DFT results

Compound; Theory; Valence band step from BaF2 to Sn2S3 [eV]; Conduction band step from BaF2 to Sn2S3 [eV]
BaF2(111) [Fm-3m] covered by Sn2S3(001) [Pnma]; r2SCAN+rVV10 with HSE06 band edges; 4.02; -3.59